{"compound": "MnRu3Sn8", "space_group": "P422", "method": "mBEEF", "density of electronic states g(E) within roughly 0.4 eV on either side of the Fermi level [states/eV per atom]": 0.501, "near-EF spin polarization [%]": -21.95, "max. atomic spin moment ms [μB]": 3.892}
{"compound": "Cd₂HgZnTe₄", "space_group": "P-4m2", "method": "GLLB-SC", "electron band mass [m_e]": 0.06}
{"compound": "ZrPdAuAl", "space_group": "Imm2", "method": "PBEsol", "remark": "doubtful: the cell and its end members may not have kept one structure", "energy of mixing ΔE_mix (reference states: ZrAu₂Al and ZrPd₂Al, both in space group Fm-3m) [meV/atom]": -3.723}
{"compound": "In8P4As3Sb", "space_group": "P3m1", "method": "PET-MAD-S 1.6+D3(BJ) (machine-learned potential)", "min. optical phonon freq. at Γ (imag. as negative) [1/cm]": 22.09}
{"compound": "HfNbZnC", "space_group": "P-3m1", "method": "r²SCAN+SOC", "density of electronic states g(E) within roughly 0.2 eV on either side of the Fermi level [states/eV per atom]": 0.574}
{"compound": "Pd2In3", "space_group": "P-3m1", "system": "-0.8% biaxial strain in the (0001) plane", "expt.": "unstrained Pd2In3 (D5_13, P-3m1): a = 4.52, c = 5.49 Å", "method": "r2SCAN", "remark": "doubtful: the k-mesh, or the interpolation on it, may be too coarse", "lattice parameter along the a axis [angstrom]": 4.512, "c lattice constant [angstrom]": 5.612, "shortest In nearest-neighbour distance [angstrom]": 2.740, "lattice strain Δd/d0 of the (0001) planes [%]": 0.675}
{"compound": "Ge₉Si", "space_group": "R3m", "method": "r2SCAN", "remark": "without LO-TO splitting", "top zone-centre optical mode [1/cm]": 398}
{"compound": "PtAu", "space_group": "P4/mmm", "system": "(1,1) superlattice", "method": "vdW-DF2", "density of electronic states g(E) within roughly 0.4 eV on either side of the Fermi level [states/eV per atom]": 1.100, "Drude plasma energy ħω_p averaged over directions [eV]": 5.985, "bare in-plane plasma frequency ωp,ab [eV]": 6.265, "c-axis unscreened plasma energy [eV]": 5.381, "product of resistivity and electron mean free path, averaged over directions [10⁻¹⁶ Ω m²]": 9.747, "(ρλ)_ab [10⁻¹⁶ Ω m²]": 8.644}